Calculated properties

r²SCAN+rVV10 gives tetragonal InGa₂P₃ (No. 119) a shear modulus μ of 47 GPa and a tensile modulus of 119 GPa.